First-principles data

We ran PET-OMat-S (machine-learned potential) on tetragonal Mn1 Na2 Ni1 O4 (I-4m2, no. 119) (-1.6% equibiaxial strain in (100)) and found that its volume is 10.4 Å³ per atom.

We ran DFT-PBEsol on trigonal H6 K1 La1 Mg1 (P3m1, no. 156) and found that its volume is 11.3 Å³ per atom.

When orthorhombic Co5 Cu1 Sn2 (Pmm2, no. 25) is calculated with DFT-PBE, the volume is 13.3 Å³ per atom.

When hexagonal ordered GaSe0.5S0.5 (P63mc, no. 186) is calculated with PET-MAD-S 1.6+D3(BJ) (machine-learned potential), the volume is 22.9 Å³ per atom.